HSE06 run on Ti₃Ir₂NiAl₃ (P6̄2m) (remark: doubtful: the average over energy may be far from the value at the Fermi level itself, and can even change the other way) finished: density of states within about 0.4 eV of the Fermi level = 0.156 states/eV per atom
r2SCAN+rVV10 run on BaMnFeAs₂ (I4̄m2), neutral point defect V_As, 25-atom host supercell finished: density of states within about 0.4 eV of the Fermi level = 0.577 states/eV per atom, spin polarisation near the Fermi level = -15.48 %, net spin moment of the cell = 36.9 μB, largest spin moment on one atom = 4.132 μB
r2SCAN run on V₂WSiGe₅ (P1) finished: density of states within about 0.4 eV of the Fermi level = 0.423 states/eV per atom, energy of mixing from V2WSi6 and V2WGe6 in the C222 structure = 17.62 meV/atom
HSEsol run on Mg10LaPd2 (P-1) finished: density of states within about 0.4 eV of the Fermi level = 0.433 states/eV per atom